Computed values

GGA-PBE run on ordered Ba0.5Ca0.5HfO3 in P4/mmm (remark: doubtful) finished: m_h* (harmonic average over directions) = 1.250 m0
GGA-PBE run on CdZn4S5 in I-4m2 finished: m_h* (harmonic average over directions) = 0.363 m0
GGA-PBE run on ordered BaHf0.25Zr0.75O3 in Im-3m, +2% equibiaxial strain in (001) (remark: doubtful) finished: m_h* (harmonic average over directions) = 1.208 m0
r²SCAN run on ordered Ga0.5Al0.5Sb in P-4m2 finished: m_h* (harmonic average over directions) = 0.129 m0
PBE+D3(BJ) run on W4S7Se in P3m1, -1% biaxial strain in the (0001) plane finished: m_h* (harmonic average over directions) = 0.869 m0, energy relative to the unstrained structure = 3.406 meV/atom, direction-averaged in-plane stress σ_ip (positive for tension) = -3.031 GPa
GGA-PBEsol run on ScTaO4 in I-4m2, -1.5% uniaxial strain along [100] finished: m_h* (harmonic average over directions) = 1.780 m0, energy relative to the unstrained structure = 3.055 meV/atom, uniaxial stress σ (positive in tension) = -4.785 GPa
PW91 run on willemite-II silicon nitride in I-43d, uniaxial strain ∥ [111]: +1.5% (remark: doubtful) finished: m_h* (harmonic average over directions) = 1.336 m0
GGA-PBE run on Ba3Bi2O6 in I4/mmm finished: m_h* (harmonic average over directions) = 0.202 m0
GGA-PBEsol run on Ba2H3NO6 in P-62m, uniaxial strain ∥ [0001]: -1% finished: m_h* (harmonic average over directions) = 1.249 m0, energy relative to the unstrained structure = 0.407 meV/atom, uniaxial stress σ (positive in tension) = -0.786 GPa
r2SCAN+rVV10 run on ordered MgS0.25Se0.25Te0.5 in Aem2 (remark: doubtful) finished: m_h* (harmonic average over directions) = 0.723 m0
DFT-LDA run on ordered Mg0.5Cd0.5GeO2 in P4mm finished: m_h* (harmonic average over directions) = 1.273 m0
PBE+D3(BJ) run on ordered Hf0.5Zr0.5Se1.5S1.5 in Pm (remark: doubtful: the gap is so narrow that the bands may be inverted) finished: m_h* (harmonic average over directions) = 0.537 m0